{"formula": "ordered Hg0.6Zn0.4Te", "sg": "#44", "case": "(1 0 0) face, 4.5 Å thick layer", "xc": "DFT (PBEsol)", "ionization potential [eV]": 5.13}